DD-r²SCAN predicts that boron in an interstitial position in zinc-blende Si0.5Ge0.5 (alloy with ordered site occupancy, spin-only moment 0 μ_B at charge state +1, 1 μ_B at charge state 0, higher-energy metastable configuration at charge state 0) (remark: one charge is never the lowest (negative U); such values missed their lab check) has a vertical defect-to-conduction-band transition energy, initial charge 0 of 0.98 eV and a vertical PL energy, valence band hole captured by the defect at q = 0 of 0.11 eV.

DD-r²SCAN predicts that a native oxygen interstitial in bixbyite indium sesquioxide (total magnetization (μB): 1 for q = -1, 0 for q = -2) (remark: one charge is never the lowest (negative U); such values missed their lab check) has a vertical defect-to-conduction-band transition energy, initial charge -2 of 2.16 eV.

HSE06 gives the tellurium–vacancy pair in diamond cubic silicon [Fd-3m] (total magnetization (μB): 2 for q = 0, 1 for q = -1) (remark: the spin is unsure; such energies were too low in their lab check) a vertical defect-to-conduction-band transition energy, initial charge -1 of 0.39 eV, a vertical PL energy, valence band hole captured by the defect at q = -1 of 0.75 eV and an E_abs for hole photoemission to the valence band from q = 0 (vertical) of 1.11 eV.

HISS predicts that copper replacing hafnium in monoclinic hafnium dioxide (net magnetization 1 μB (q = 0), 2 μB (q = -1), metastable geometry for q = 0) (remark: the same atoms are lower as another defect; may be a broken-symmetry spin state; the spin is unsure; the host also self-traps holes; such values missed their lab check) has an E_abs for hole photoemission to the valence band from q = 0 (vertical) of 2.48 eV.

r²SCAN predicts that phosphorus replacing silicon in β-silicon nitride (net magnetization 1 μB (q = 0), 0 μB (q = -1), metastable geometry for q = 0) (remark: one charge is never the lowest (negative U); it has rearranged away from the named sites; such energies were too low in their lab check) has a vertical defect-to-conduction-band transition energy, initial charge -1 of 4.40 eV and a vertical PL energy, valence band hole captured by the defect at q = -1 of 0.59 eV.

HISS gives aluminum replacing zinc neighboring an oxygen vacancy in IGZO (InGaZnO4) [P2/m] (cations ordered, O site, first shell of 3 In + 1 Zn with mean distance 2.12 Å, m_tot = 1 μB at q = +2 and 0 μB at q = +1, metastable (not lowest-energy) state at q = +1) (remark: one charge is never the lowest (negative U); the pair isn't bound at some charges; such values missed their lab check) a vertical defect-to-conduction-band transition energy, initial charge +1 of 2.01 eV, a vertical PL energy, valence band hole captured by the defect at q = +1 of 2.03 eV and an E_abs for hole photoemission to the valence band from q = +2 (vertical) of 4.02 eV.

r²SCAN predicts that ruthenium replacing aluminum in α-aluminium oxide (total magnetization (μB): 0 for q = -1, 1 for q = -2) (remark: one charge is never the lowest (negative U); such energies were too low in their lab check) has a vertical defect-to-conduction-band transition energy, initial charge -2 of 1.80 eV and a vertical PL energy, valence band hole captured by the defect at q = -2 of 5.35 eV.

HISS predicts that Ge on Si's site in alpha-quartz SiO2 [P3221] (net spin 0 μB at charge 0 and 1 μB at charge -1) (remark: the same atoms are lower as another defect; such values missed their lab check) has a vertical defect-to-conduction-band transition energy, initial charge -1 of 3.83 eV and a vertical PL energy, valence band hole captured by the defect at q = -1 of 5.15 eV.

r²SCAN predicts that ruthenium replacing gallium in wurtzite gallium(III) nitride [P63mc] (total magnetization (μB): 0 for q = +1, 1 for q = 0) (remark: such energies were too low in their lab check) has a vertical defect-to-conduction-band transition energy, initial charge 0 of 0.97 eV and a vertical PL energy, valence band hole captured by the defect at q = 0 of 1.39 eV.

HSE06 predicts that cobalt in an interstitial position in 4H-silicon carbide [P63mc] (net magnetization 2 μB (q = +1), 1 μB (q = 0), metastable geometry for q = 0) (remark: one charge is never the lowest (negative U); a lower electronic state was found; such energies were too low in their lab check) has a vertical defect-to-conduction-band transition energy, initial charge 0 of 1.81 eV and a vertical PL energy, valence band hole captured by the defect at q = 0 of 1.33 eV.

DD-r²SCAN predicts that silicon replacing zirconium in monoclinic zirconium oxide [P21/c] (total magnetization (μB): 1 for q = -1, 0 for q = -2) (remark: a lower electronic state was found; such values missed their lab check) has a vertical defect-to-conduction-band transition energy, initial charge -2 of 1.77 eV.

r²SCAN gives a phosphorus vacancy in zinc-blende indium(III) phosphide (total magnetization (μB): 0 for q = +1, 1 for q = 0) (remark: one charge is never the lowest (negative U); such energies were too low in their lab check) a vertical defect-to-conduction-band transition energy, initial charge 0 of 0.62 eV and a vertical PL energy, valence band hole captured by the defect at q = 0 of 0.41 eV.

r²SCAN gives Zr on Al's site in wurtzite AlN [P63mc] (net spin 1 μB at charge 0 and 2 μB at charge -1) (remark: such energies were too low in their lab check) a vertical defect-to-conduction-band transition energy, initial charge -1 of 1.00 eV and a vertical PL energy, valence band hole captured by the defect at q = -1 of 3.90 eV.

DD-r²SCAN gives Fe on Ga's site in β-Ga2O3 [C2/m] (on the Ga site with 6 O neighbours at a mean 2.00 Å, net spin 4 μB at charge +1 and 5 μB at charge 0) (remark: the spin is unsure; the host also self-traps holes; such values missed their lab check) an E_abs for hole photoemission to the valence band from q = +1 (vertical) of 2.06 eV.

DD-r²SCAN predicts that platinum replacing hafnium in ordered Hf0.5Zr0.5O2 [Pc] (net magnetization 0 μB (q = -2), 1 μB (q = -3), metastable geometry for q = -3) (remark: one charge is never the lowest (negative U); such values missed their lab check) has a vertical defect-to-conduction-band transition energy, initial charge -3 of 2.77 eV.

r²SCAN predicts that a substitutional nickel dopant in diamond-cubic germanium [Fd-3m] (total magnetization (μB): 1 for q = -1, 2 for q = -2) (remark: the spin is unsure; such energies were too low in their lab check) has a vertical defect-to-conduction-band transition energy, initial charge -2 of 0.12 eV, a vertical PL energy, valence band hole captured by the defect at q = -2 of 0.32 eV and an E_abs for hole photoemission to the valence band from q = -1 (vertical) of 0.40 eV.